Computed values

According to optB88-vdW//rev-vdW-DF2, CH<sub>3</sub>C(O)CCHC(CCH)CH(CH)CH<sub>2</sub>* on Ru(10-15) (remark: the same calculation in rev-vdW-DF2 missed its lab check) has a formation energy taking CH<sub>4</sub>(g), H<sub>2</sub>O(g) and H<sub>2</sub>(g) as reference states of 8.45 eV. At the HISS level, interstitial H near the interface of amorphous ZrO2 on amorphous Al2O3 (5.8 Å into the amorphous ZrO2 from interface 2, bonded to 1 O at charge +1, bonded to 2 Zr at charge -1, Fermi level at the VBM of amorphous ZrO2, against H2 molecules) (remark: one site in one model; the H stays a proton, with its electrons on the stack's own atoms; not checked against measurements) shows a defect formation energy in charge state 0 of 0.96 eV. At the rev-vdW-DF2 level, CH<sub>3</sub>CC(O)CCHCHC* on Ir(111) (remark: this method missed its lab check) shows a formation energy taking CH<sub>4</sub>(g), H<sub>2</sub>O(g) and H<sub>2</sub>(g) as reference states of 7.09 eV. At the RPBE//rev-vdW-DF2 level, CH3CHOH adsorbed on Mo(110) (remark: the same calculation in rev-vdW-DF2 missed its lab check) shows a formation energy taking CH<sub>4</sub>(g), H<sub>2</sub>O(g) and H<sub>2</sub>(g) as reference states of 2.14 eV. At the HSE06 hybrid DFT level, fluorine interstitial in melt-quenched amorphous InGaZnO<sub>4</sub> (3 K/ps) (at a site where it rests at charge -1 as a fluoride ion, with F bonded to Zn at 1.89 Å, Ga at 2.09 Å, Fermi level at the conduction band minimum, against ½F2) (remark: a learned potential made the glass; not checked against measurements; one site in one model; includes a lasting rearrangement of the glass) shows a formation energy in charge state -1 of -2.70 eV. According to PBEsol on r2SCAN geometries, a neutral Al vacancy in Al3Sc (Pm-3m) (remark: not checked against measurements) has an E<sub>form</sub> vs. elemental bulk Al of 1.57 eV. According to HISS, N_O in amorphous In-Ga-Zn-O (In:Ga:Zn = 4:1:1) (at an O site originally bonded to Zn at 2.02 Å, In at 2.16 Å, In at 2.16 Å, In at 2.39 Å, Fermi level at the conduction band minimum, against ½N2 and ½O2) (remark: a learned potential made the glass; not checked against measurements, and a related check on crystals missed; one site in one model) has a formation energy in charge state +1 of 6.08 eV and a formation energy in charge state -1 of 3.89 eV. According to rev-vdW-DF2, W(N(CH<sub>3</sub>)<sub>2</sub>)(ads) on W(110) (remark: this method missed its lab check) has a formation energy referenced to solid W and gas-phase CH<sub>4</sub>, NH<sub>3</sub> and H<sub>2</sub> of 1.90 eV.